PET-MAD-S 1.6 (machine-learned potential) run on TiNbMo2 (F-43m), neutral Ti-on-Mo antisite (next to 4 Mo and 4 Ti), 32-atom cell, from the pure elements finished: formation enthalpy = -0.04 eV
PET-OMAD-S (machine-learned potential) run on triclinic C4 Ge3 Si7 (P1), v_Si⁰ center (site 6 of 7), vs. pure elements, 28 atoms/cell (remark: doubtful: the cell, or its vacuum, may be too small for this result) finished: formation enthalpy = 4.23 eV
rev-vdW-DF2 run on tetragonal Sc8Ta intermetallic (I4/mmm), Sc_i⁰ center, Ta-rich case, periodic cell with 27 atoms (remark: doubtful: it includes the strain energy of another functional's geometry) finished: formation enthalpy = 2.03 eV
PET-OMat-S (machine-learned potential) run on MgCd2S3 (Cm), neutral S vacancy (site 1 of 6), 36-atom cell, from the pure elements finished: formation enthalpy = 3.55 eV